[PBEsol] NiPRe (space group P-62m, #189), on the lattice of MnNiP: electronic density of states near the Fermi level (within about 0.2 eV) = 0.424 states/eV per atom
[PW91] TiVZn6 (space group P4/mmm, #123), +1.5% uniaxial strain along [110], other dimensions held: electronic density of states near the Fermi level (within about 0.2 eV) = 0.673 states/eV per atom
[AM05] FeO6RuSc2 (space group Pmm2, #25) (remark: doubtful): electronic density of states near the Fermi level (within about 0.2 eV) = 0.435 states/eV per atom, spin polarisation of the electronic states near the Fermi level = -55.28 %, largest single-site spin moment (m_max) = 3.495 Bohr magnetons
[PBEsol] Ag3Au5 (space group I4/mmm, #139), +2% biaxial strain in the (110) plane (remark: doubtful: the k-mesh, or the interpolation on it, may be too coarse): electronic density of states near the Fermi level (within about 0.2 eV) = 0.264 states/eV per atom
[PW91] BiIn2Sb (space group P21/m, #11), +2.4% biaxial strain in the (001) plane: electronic density of states near the Fermi level (within about 0.2 eV) = 0.267 states/eV per atom
[PBE] LaIr3Si2 (space group P6/mmm): electronic density of states near the Fermi level (within about 0.2 eV) = 0.319 states/eV per atom
[r2SCAN] SrPb3 (space group Pm-3m), +3% biaxial strain in the (111) plane: electronic density of states near the Fermi level (within about 0.2 eV) = 0.347 states/eV per atom, strain energy = 12.20 meV atom⁻¹, average in-plane stress (tensile positive) = 1.905 GPa
[revTPSS] SrInBi (space group P63/mmc): electronic density of states near the Fermi level (within about 0.2 eV) = 0.501 states/eV per atom
[LDA] IrPd2Rh (space group C2/m, #12): electronic density of states near the Fermi level (within about 0.2 eV) = 1.444 states/eV per atom, Fermi-surface average of v_F = 3.455 10⁵ m/s
[PBE] CuMg2O4Zn (space group P4mm, #99): electronic density of states near the Fermi level (within about 0.2 eV) = 0.205 states/eV per atom, spin polarisation of the electronic states near the Fermi level = -47.22 %, largest single-site spin moment (m_max) = 0.477 Bohr magnetons
[PBE] AuIn2Sn2 (space group C2/m, #12), +1.5% shear strain between [001] and [010]: electronic density of states near the Fermi level (within about 0.2 eV) = 0.436 states/eV per atom, strain energy = -0.049 meV atom⁻¹, stress in shear = -0.025 GPa
[PBE] HfTi4N5 (space group R-3m): electronic density of states near the Fermi level (within about 0.2 eV) = 0.418 states/eV per atom
[WC] cubic BaMoO3: electronic density of states near the Fermi level (within about 0.2 eV) = 0.369 states/eV per atom
[PBE] Cu2PbNP (space group P4/mmm), at 6 GPa: electronic density of states near the Fermi level (within about 0.2 eV) = 0.566 states/eV per atom
[AM05] SiGe (space group P63/mmc) (remark: doubtful): electronic density of states near the Fermi level (within about 0.2 eV) = 0.336 states/eV per atom
[PBEsol] L21 Co2FeSi, +1% biaxial strain in the (001) plane, other dimensions held (remark: doubtful): electronic density of states near the Fermi level (within about 0.2 eV) = 0.837 states/eV per atom, spin polarisation of the electronic states near the Fermi level = -55.10 %
[PBEsol] N4Nb2TaV (space group R3m, #160): electronic density of states near the Fermi level (within about 0.2 eV) = 0.602 states/eV per atom
[BLYP] RhO2 (space group Fm-3m): electronic density of states near the Fermi level (within about 0.2 eV) = 0.481 states/eV per atom, Fermi-surface average of v_F = 4.445 10⁵ m/s, energy difference ΔE vs. the rutile-type polymorph = 312.8 meV atom⁻¹
[PBE] Au2SnSe3 (space group Imm2): electronic density of states near the Fermi level (within about 0.2 eV) = 0.230 states/eV per atom
[r2SCAN] N3Ta2Zr (space group P-62m, #189), on the lattice of Ta2NbN3: electronic density of states near the Fermi level (within about 0.2 eV) = 0.230 states/eV per atom
[PBEsol] Cu5PdSn2 (space group Pm, #6), +1% uniaxial strain along [100], other dimensions held: electronic density of states near the Fermi level (within about 0.2 eV) = 0.303 states/eV per atom, strain energy = 0.765 meV atom⁻¹, axial stress under uniaxial loading (tensile positive) = 1.772 GPa
[PBEsol+SOC] Ag2AlLi (space group Fm-3m, #225): electronic density of states near the Fermi level (within about 0.2 eV) = 0.268 states/eV per atom, Fermi-surface average of v_F = 12.15 10⁵ m/s
[r2SCAN] AgIn (space group P4/mmm), started as P4/mmm: electronic density of states near the Fermi level (within about 0.2 eV) = 0.319 states/eV per atom, Fermi-surface average of v_F = 12.88 10⁵ m/s
[LAK] KSrFe4As4 (space group C2/m): electronic density of states near the Fermi level (within about 0.2 eV) = 0.752 states/eV per atom
[PBE+D3(BJ)] tantalum dioxide (TaO2) (space group P63/mmc, #194): electronic density of states near the Fermi level (within about 0.2 eV) = 0.906 states/eV per atom
[r2SCAN] CoNi3GeSi3 (space group Pm) (remark: doubtful: the average over energy may be far from the value at the Fermi level itself, and can even change the other way): electronic density of states near the Fermi level (within about 0.2 eV) = 0.260 states/eV per atom
[PBEsol] molybdenum mononitride (MoN) (space group P63/mmc, #194), +2% biaxial strain in the (0001) plane, other dimensions held: electronic density of states near the Fermi level (within about 0.2 eV) = 0.395 states/eV per atom, strain energy = 20.34 meV atom⁻¹, average in-plane stress (tensile positive) = 15.72 GPa
[PBE] B2CoPd (space group P21/m, #11): electronic density of states near the Fermi level (within about 0.2 eV) = 0.486 states/eV per atom
[PBE] AsHg2I (space group R3m, #160), on the lattice of Cd2AsI: electronic density of states near the Fermi level (within about 0.2 eV) = 0.087 states/eV per atom
[PBE] Ni2OsSi (space group Fm-3m, #225): electronic density of states near the Fermi level (within about 0.2 eV) = 1.089 states/eV per atom, Fermi-surface average of v_F = 2.060 10⁵ m/s
[rev-vdW-DF2] MoN4Nb2Ti (space group P-3m1, #164), -1.5% biaxial strain in the (0001) plane, other dimensions held: electronic density of states near the Fermi level (within about 0.2 eV) = 0.376 states/eV per atom
[TPSS] HfO4V (space group P4/mmm, #123): electronic density of states near the Fermi level (within about 0.2 eV) = 0.270 states/eV per atom, spin polarisation of the electronic states near the Fermi level = 99.89 %, largest single-site spin moment (m_max) = 1.055 Bohr magnetons